Simulation summary

At the DFT (PBEsol) level, Ca3Ni7SiGe [R-3m] (R-3m order with 0% unlike pairs) shows an electronic DOS in a window of about ±0.4 eV centered on the Fermi energy of 0.588 states/eV per atom and an energy relative to the R3m ordering of -3.087 meV/atom.
According to SCAN, monoclinic HfTi<sub>2</sub>PdNi<sub>3</sub>P<sub>4</sub> [Pm] (under 6 GPa) has an electronic DOS in a window of about ±0.4 eV centered on the Fermi energy of 0.322 states/eV per atom.
According to HSE06 hybrid DFT, monoclinic Ba<sub>3</sub>HfZr<sub>2</sub>As<sub>6</sub> [C2/m] has an electronic DOS in a window of about ±0.4 eV centered on the Fermi energy of 0.113 states/eV per atom.
At the mBEEF level, cubic Sc<sub>4</sub>NiPt<sub>3</sub>Cu<sub>4</sub>Sn<sub>4</sub> [P-43m] ((001) in-plane biaxial strain of +2%) shows an electronic DOS in a window of about ±0.4 eV centered on the Fermi energy of 0.336 states/eV per atom.
At the optPBE-vdW level, rhombohedral Ga<sub>2</sub>Al<sub>5</sub>P<sub>4</sub>Bi<sub>3</sub> [R3m] shows an electronic DOS in a window of about ±0.4 eV centered on the Fermi energy of 0.118 states/eV per atom.
At the DFT (PBEsol) level, tetragonal La<sub>3</sub>Ni<sub>2</sub>S<sub>6</sub> [I4/mmm] (biaxially strained by +2.4% in the (001) plane, cell otherwise fixed) shows an electronic DOS in a window of about ±0.4 eV centered on the Fermi energy of 0.547 states/eV per atom, an energy difference ΔE with respect to the unstrained lattice of 15.22 meV/atom and an average in-plane stress (tensile positive) of 4.517 GPa.
According to DFT (PBEsol), Si5S6 [C2/m] has an electronic DOS in a window of about ±0.4 eV centered on the Fermi energy of 0.286 states/eV per atom.
According to OFR2, orthorhombic Nb<sub>5</sub>B<sub>6</sub> [Cmmm] has an electronic DOS in a window of about ±0.4 eV centered on the Fermi energy of 0.287 states/eV per atom.
According to r2SCAN meta-GGA, monoclinic Mo<sub>5</sub>CrN<sub>6</sub> [C2/m] (fixed Hf<sub>5</sub>CrN<sub>6</sub> cell) (remark: doubtful) has an electronic DOS in a window of about ±0.4 eV centered on the Fermi energy of 0.530 states/eV per atom, a near-E<sub>F</sub> spin polarization of 4.02 % and a largest on-site spin moment of 2.738 μB.
According to r²SCAN+D3(BJ), orthorhombic Ca<sub>4</sub>ZnCu<sub>5</sub>In<sub>2</sub> [Amm2] (fixed Ca<sub>4</sub>ZnCu<sub>5</sub>Al<sub>2</sub> cell) has an electronic DOS in a window of about ±0.4 eV centered on the Fermi energy of 0.416 states/eV per atom.
According to r2SCAN meta-GGA, tetragonal ZrGe<sub>5</sub>As<sub>8</sub> [I-4] has an electronic DOS in a window of about ±0.4 eV centered on the Fermi energy of 0.295 states/eV per atom.
At the DFT (PBEsol) level, orthorhombic W₄Ta₃ReSn₄ [Amm2] shows an electronic DOS in a window of about ±0.4 eV centered on the Fermi energy of 0.555 states/eV per atom.
According to r2SCAN meta-GGA, tetragonal Y<sub>6</sub>Co<sub>4</sub>AgAu [I4/mmm] has an electronic DOS in a window of about ±0.4 eV centered on the Fermi energy of 0.561 states/eV per atom, a near-E<sub>F</sub> spin polarization of 14.29 % and a largest on-site spin moment of 1.474 μB.
According to r2SCAN meta-GGA, Fe3Co2Ni7 [C2] (+2% biaxial strain in the (001) plane) has an electronic DOS in a window of about ±0.4 eV centered on the Fermi energy of 0.590 states/eV per atom, a near-E<sub>F</sub> spin polarization of -49.87 %, a largest on-site spin moment of 3.131 μB, an energy difference ΔE with respect to the unstrained lattice of 12.10 meV/atom and an average in-plane stress (tensile positive) of 8.480 GPa.
At the optB88-vdW level, monoclinic ZrTaSn<sub>2</sub>S<sub>8</sub> [P2/m] shows an electronic DOS in a window of about ±0.4 eV centered on the Fermi energy of 0.217 states/eV per atom.
According to TASK, Pt4CoCuAl6 [I4/mmm] has an electronic DOS in a window of about ±0.4 eV centered on the Fermi energy of 0.305 states/eV per atom.
According to DFT (PBEsol), orthorhombic Pd<sub>5</sub>Ni<sub>7</sub> [Cmmm] has an electronic DOS in a window of about ±0.4 eV centered on the Fermi energy of 1.488 states/eV per atom, a near-E<sub>F</sub> spin polarization of -59.68 %, a shear modulus (VRH average) of 75.70 GPa, a VRH Young's modulus of 202.9 GPa, a largest on-site spin moment of 0.796 μB and a Poisson's ratio from the Hill-averaged bulk and shear moduli of 0.341.
According to r2SCAN meta-GGA, cubic Sc<sub>2</sub>Nb<sub>2</sub>O<sub>7</sub> [Fd-3m] has an electronic DOS in a window of about ±0.4 eV centered on the Fermi energy of 0.288 states/eV per atom.
According to DFT (PBEsol), orthorhombic Cr<sub>3</sub>Rh<sub>13</sub> [Amm2] has an electronic DOS in a window of about ±0.4 eV centered on the Fermi energy of 1.172 states/eV per atom and a near-E<sub>F</sub> spin polarization of 9.00 %.
According to DFT (PBEsol), monoclinic V<sub>4</sub>CoSe<sub>8</sub> [C2/m] has an electronic DOS in a window of about ±0.4 eV centered on the Fermi energy of 0.757 states/eV per atom, a near-E<sub>F</sub> spin polarization of 6.61 % and a largest on-site spin moment of 0.405 μB.
According to BEEF-vdW, rhombohedral As<sub>8</sub>Te<sub>3</sub> [R-3m] ((0001) in-plane biaxial strain of -3%) has an electronic DOS in a window of about ±0.4 eV centered on the Fermi energy of 0.236 states/eV per atom.
According to HSE06 hybrid DFT, rhombohedral Ba<sub>4</sub>Pd<sub>4</sub>Li<sub>3</sub>CdZn<sub>4</sub> [R3m] has an electronic DOS in a window of about ±0.4 eV centered on the Fermi energy of 0.467 states/eV per atom.
At the HSE06+D3(BJ) level, trigonal PtSn<sub>2</sub>Ta<sub>2</sub>S<sub>10</sub> [P-3m1] shows an electronic DOS in a window of about ±0.4 eV centered on the Fermi energy of 0.189 states/eV per atom.
According to r2SCAN meta-GGA, monoclinic Fe<sub>3</sub>Ir<sub>2</sub>Pt<sub>4</sub>Ni<sub>3</sub> [P2/m] has an electronic DOS in a window of about ±0.4 eV centered on the Fermi energy of 0.583 states/eV per atom, a near-E<sub>F</sub> spin polarization of -21.80 % and a largest on-site spin moment of 3.371 μB.
According to DFT (PBEsol), monoclinic SrCu<sub>2</sub>NiF<sub>8</sub> [P2/m] (remark: not the ground state) has an electronic DOS in a window of about ±0.4 eV centered on the Fermi energy of 0.510 states/eV per atom, a near-E<sub>F</sub> spin polarization of -82.38 % and a largest on-site spin moment of 1.764 μB.
At the HSE06 hybrid DFT level, TiNb2AlC2 [P63/mmc] shows an electronic DOS in a window of about ±0.4 eV centered on the Fermi energy of 0.239 states/eV per atom, a shear modulus (VRH average) of 145.9 GPa, a VRH Young's modulus of 355.8 GPa, an elastic tensor component C<sub>11</sub> of 403.8 GPa, an elastic tensor component C<sub>12</sub> of 112.0 GPa and an elastic tensor component C<sub>13</sub> of 128.6 GPa.
According to WC, hexagonal ordered Ba<sub>0.5</sub>Sr<sub>0.5</sub>Si<sub>2</sub> [P6/mmm] has an electronic DOS in a window of about ±0.4 eV centered on the Fermi energy of 0.510 states/eV per atom.
According to r²SCAN+D3(BJ), orthorhombic V<sub>2</sub>TiMoS<sub>8</sub> [Pmm2] has an electronic DOS in a window of about ±0.4 eV centered on the Fermi energy of 0.376 states/eV per atom, a near-E<sub>F</sub> spin polarization of 21.64 %, a shear modulus (VRH average) of 30.45 GPa, a VRH Young's modulus of 76.70 GPa, a largest on-site spin moment of 0.886 μB and a Poisson's ratio from the Hill-averaged bulk and shear moduli of 0.260.
According to DFT (PBEsol), PbHgTe2 [C2/m] (-2.4% biaxial strain in the (010) plane, other dimensions held) has an electronic DOS in a window of about ±0.4 eV centered on the Fermi energy of 0.315 states/eV per atom, an energy difference ΔE with respect to the unstrained lattice of 13.05 meV/atom and an average in-plane stress (tensile positive) of -3.038 GPa.
According to DFT (PBEsol), GdPdAl [Pnma] has an electronic DOS in a window of about ±0.4 eV centered on the Fermi energy of 0.775 states/eV per atom, a near-E<sub>F</sub> spin polarization of -22.84 %, a shear modulus (VRH average) of 33.92 GPa, a VRH Young's modulus of 91.47 GPa, a largest on-site spin moment of 7.000 μB and a Poisson's ratio from the Hill-averaged bulk and shear moduli of 0.348.
According to BLYP, cubic ZrRuFeSn [F-43m] has an electronic DOS in a window of about ±0.4 eV centered on the Fermi energy of 0.383 states/eV per atom.
According to mBEEF, orthorhombic ZrNiGe [Pnma] (uniaxial strain ε = +3% along [100]) has an electronic DOS in a window of about ±0.4 eV centered on the Fermi energy of 0.426 states/eV per atom.